First-principles data

We ran LC-ωPBE-D3(BJ)/SMD//B3LYP-D4 on aqueous Sn-O scission with H₂PO₄⁻ as the etching species (Sn(OH)₃-OSn(OH)₃ cluster for SnO₂) (3 further explicit waters, etchant at 1 mol/L, a path on which the metal first binds the new group) (remark: this method missed its lab check; includes the metal's uptake of water; the metal may hold too few waters; forms with a further bridge, which can be much lower, were left out) and found that its ΔG of the reactant complex vs. separated reactants (25 °C) is -53.7 kJ mol⁻¹, its free energy of the Sn–O bond-forming transition state TS1 relative to the isolated reactants at 25 °C is -47.5 kJ mol⁻¹, its G_rel of the intermediate after coordination of a new non-water ligand to the metal and before bond cleavage (25 °C, reference: separated reactants) is -103.8 kJ mol⁻¹, its free energy of the second transition state (Sn–O bond breaking) relative to the isolated reactants at 25 °C is -60.3 kJ mol⁻¹ and its G(product complex) − G(separated reactants) at 25 °C is -71.5 kJ mol⁻¹.
When the reaction Ru(EtCp)* + H2 → RuH(EtCp)* + H* (with that H on an atom that held the fragment) on amorphous SiO2 with 4.1 OH per nm², carrying the product of O-H* + Ru(EtCp)(dmpd) → O-Ru(EtCp)* + Hdmpd (1.45 nm² cell) is calculated with HSE06-D3(BJ)//r²SCAN+rVV10 (remark: not checked against measurements; one patch of a glass that a learned potential made; the precursor's own reaction is doubtful; the reference surface isn't in its lowest form; the reference surface relaxed to a lower form; the slab has a lower form), the E_TS − E_IS, with the adsorbed state as initial state (IS) is 0.84 eV and the TS energy relative to separated reactants is 0.44 eV.
We ran r²SCAN + Boltzmann transport with a constant mean free path on LaIrAs (space group I41md) (r2SCAN structure) (remark: not checked against measurements) and found that its transverse orbital magnetoresistance Δρ/ρ at Bλ = 100 T nm (averaged over three axes) is 1.7 %, its transverse orbital magnetoresistance Δρ/ρ at Bλ = 1000 T nm (averaged over three axes) is 46 %, its longitudinal orbital MR ratio [ρ(B) − ρ(0)]/ρ(0) at Bℓ = 100 T nm, three-axis mean is 0.48 % and its longitudinal orbital MR ratio [ρ(B) − ρ(0)]/ρ(0) at Bℓ = 1000 T nm, three-axis mean is 9.7 %.
We ran rev-vdW-DF2 on the reaction AlCpI* → Al(Cp)* + I* on Al/Co-terminated CoAl(110) (remark: close to its periodic image, so may depend on the cell's size; an earlier saddle may be higher) and found that its Al-I bond length in the transition state (breaking bond) is 4.08 Å, its transition-state imaginary-mode wavenumber with immobile slab atoms, sign dropped is 20 cm^-1 and its ZPE correction to E_a,fwd is -0.01 eV.